First-principles data

Within DFT (PBEsol), Sc10Ti13N27 (No. 12) is found to have a bulk modulus B_0 of 199 GPa.